First-principles data

Compound, Symmetry, Functional, Result
W3RuIr2, "P4/mmm, No. 123", DFT-r2SCAN, Re ε_r at 633 nm wavelength 3.4; imaginary permittivity ε″ at 633 nm 27
Sc4InSbO, Cmcm, DFT-r2SCAN, nearest-neighbour bond length d(Sc–O) 2.15 Å; nearest-neighbour bond length d(Sc–In) 2.96 Å; nearest-neighbour bond length d(Sc–Sb) 2.98 Å
Ca3Cu2Ga4, C2/m, DFT-r2SCAN, 46 component of the elastic stiffness tensor in Voigt notation -5.6 GPa
Ca2Co3Ge5, "C2/c, No. 15", DFT-r2SCAN, net spin moment 0.00 μ_B/atom
FrAgPS3, "C2/m, No. 12", r²SCAN+rVV10, principal EFG component V_zz at the Fr site 13.6 ×10²¹ V/m²; EFG asymmetry parameter η at the Fr site 0.65; principal EFG component V_zz at the Ag site -23.0 ×10²¹ V/m²; EFG asymmetry parameter η at the Ag site 0.15; principal EFG component V_zz at the P site -1.69 ×10²¹ V/m²; EFG asymmetry parameter η at the P site 0.50
HfTa2Te6, "C2/m, No. 12", r²SCAN+rVV10, ΔH_f -0.57 eV per atom
Ba2La2CoTe2O12, R-3, r²SCAN+U, m_e* (DOS) 0.96 m₀; 300 K effective density of conduction-band states N_C 2.4e+19 per cm³; energy of the next same-spin conduction band above the lowest conduction band 0.30 eV; valence-band hole effective mass 8.4 m₀; density-of-states mass m_d* for holes 8.2 m₀; effective DOS N_v (T = 300 K) 5.8e+20 per cm³
Ca2Rh3Cu, R-3m, DFT-r2SCAN, net spin moment 0.00 μ_B/atom